compound, space group, theory, result
PdPt4Sb3Sr2, P-4m2, DFT (r2SCAN), worst-axis ρ0λ 27.8 ×10⁻¹⁶ Ω m²
Cr3Rh4Ga, I4/mmm, DFT (r2SCAN), mean Bader atomic volume of chromium 10.2 Å³; mean Bader atomic volume of rhodium 16.7 Å³; mean Bader atomic volume of gallium 11.6 Å³